First-principles data

Within r²SCAN, F trapped at a vacancy of N in Ta4N5 in I4/m (the lowest of the inequivalent N sites, F next to 4 Ta and 12 N, including the vacancy's formation, F taken from F2 gas, removed N referred to the pure element) (remark: not checked against measurements) is found to have a solution energy without ZPE correction of -0.33 eV and a zero-point-corrected energy of solution ΔE<sub>sol</sub> of -0.32 eV. Ag on Nb's site in ferroelectric LiNbO3 in R3c was studied in r2SCAN with HSE06 band edges (remark: less sure for a partly filled d or f shell; an unsure finite-size correction; the carriers may be the host's own; a charge may not be stable; the host's gap is unsure), where its ε(6+/4+) − E<sub>v</sub> equals 0.47 eV and its E<sub>c</sub> − ε(6+/4+) equals 4.56 eV. Within rev-vdW-DF2, the reaction Al(N(CH3)2)2(Me-amd)* → Al(N(CH3)2)(Me-amd)* + N(CH3)2* on Al/Cu-terminated η2-CuAl(001) (axes b < c < a) (Me-amd: N,N'-dimethylacetamidinate) (remark: the barrier may be too low, as DFT didn't follow the whole path) is found to have a TS Al···N distance (bond cleavage) of 2.90 Å, a modulus of the imaginary harmonic frequency of the transition structure on a rigid slab of 107 cm⁻¹, a net Bader charge of the adsorbate at the transition state of -0.59 e and a ZPE correction to the forward barrier of -0.07 eV. Within ωB97M-V//ωB97X-D3(BJ), the gas-phase protolysis Ru(CH3)Cp(CO)2 + CH3OH → Ru(CH3O)(CH3)(CO)2 + CpH (remark: this method missed its lab check on activation energies; the saddle lies below the separated products) is found to have a H(TS) − H(separated reactants) at 298 K on the singlet (S = 0) surface of 139.3 kJ/mol.